Simulation summary

the aqueous hydrolysis of the Si-N bond of Si(NH2)3-NH2 (Si3N4 cluster model) assisted by F⁻ (3 further explicit waters, etchant at 1 mol/L, an alternative to the lowest path found, associative path) was studied in PBE0-D3(BJ)/SMD//B3LYP-D4 (remark: this method missed its lab check; ωB97M-V's Si-N barriers are far below those from measured etch rates), where its Gibbs free energy barrier at 25 °C (largest rise from the reactants or any preceding minimum) equals 95.3 kJ/mol. Within r2SCAN+rVV10, polar orthorhombic (Pca21) Hf0.5Zr0.5O2 ((001) film at -2% biaxial strain, one quasi-random Hf16Zr16O64 cell, uniform polarization reversal with the polar and spacer layers swapping roles) is found to have a mean anion displacement relative to the cations of 0.606 Å and a path-averaged Z* per anion of -2.03 e. 4-layer MoS2 with AbA BcB CaC AcA stacking (sites lettered from the bottom, anions in capitals) was studied in rev-vdW-DF2 with spin-orbit coupling (remark: not checked against measurements), where its layer 1 character of the conduction-band minimum (bottom layer = 1) equals 32 %, its layer 2 character of the conduction-band minimum (bottom layer = 1) equals 40 %, its layer 3 character of the conduction-band minimum (bottom layer = 1) equals 22 % and its layer 4 character of the conduction-band minimum (bottom layer = 1) equals 7 %. A C atom (bonded to 2 H, C and P) of intact adsorbed BuPO3H2 on hydroxylated m-HfO2(-111) with terminal and bridging OH coverages of 2.3 and 2.3 nm⁻² (coverage 0.76 per nm²) was studied in r2SCAN ΔSCF on r2SCAN+rVV10 geometries (remark: not checked against measurements; at best metastable, as a reacted form is lower), where its core-level C 1s binding-energy shift (relative to C bonded to 2 H, C and P in gaseous BuPO3H2) equals -0.65 eV, its initial-state part of the C 1s shift (relative to C bonded to 2 H, C and P in gaseous BuPO3H2) equals 0.26 eV and its final-state (screening) part of the C 1s shift (relative to C bonded to 2 H, C and P in gaseous BuPO3H2) equals -0.91 eV. Within r2SCAN+rVV10, the band of the Si-C stretch of CH3 bonded to Si (mixed with the wag of SiH2 bonded to C and Si; one mode per cell) at the reacting site after the step SiH3CH3(g) → SiH2CH3* + H* (at the two atoms of one dimer (bare Si and bare Si)) on clean Si(001)-(2×1) surface (2.4 nm² cell) (remark: the product may have lower forms) is found to have a mean length of the bonds involved in the stretch of 1.870 Å, a Cartesian force constant of the bonded pair projected onto the bond axis of 14.3 eV/Å² and a proportion of the band due to the named motion of 64 %. A surface Ga atom (bonded to 3 O, and to N of the adsorbate; 1.1 Å below the adsorbate-free surface's top heavy atom) beside intact adsorbed SiH(NMe2)3 on bare amorphous InGaZnO4 (coverage 0.86 per nm²) was studied in r2SCAN+rVV10 (remark: one small patch, and a learned potential made the glass; at best metastable, as a reacted form is lower; a bond of the surface opens), where its shortest Ga-O bond distance equals 1.78 Å, its longest Ga–O bond equals 1.97 Å and its Ga–N bond length to the adsorbate equals 1.94 Å. An O atom (neighbours Ga at 1.82 Å (which has 3 O), Zn at 1.98 Å (4 O), Zn at 2.02 Å (5 O), Zn at 2.34 Å (5 O); 3.15 Å from the defect) at an O vacancy (charge +1; the missing O was bonded to 2 Ga and 1 Zn; nearest metals Ga at 1.8 Å, Zn at 2.2 Å, Ga at 2.9 Å, Zn at 2.9 Å and Ga at 3.2 Å) in amorphous Ga-Zn oxide (Ga:Zn = 1:1) was studied in LAK on r2SCAN geometries (remark: a learned potential made the glass; this form is never the stable one in HSE06), where its l = 0 component of the spin population in the atom's PAW augmentation sphere equals 0.005 electrons and its n_p↑ − n_p↓ within the atomic PAW sphere equals 0.065 electrons. Within B3LYP-D4/C-PCM with no outer waters, aqueous [Au(C2O4)(OH)]²⁻ (linear, singlet, ligand bound by 1 carboxyl O; ligand, in any protonation state: oxalate) is found to have a bond length r(O-H) at the H bearing the most positive charge of 0.969 Å, a ZPE of 97.8 kJ/mol and a number of atoms directly bonded to the gold atom of 2.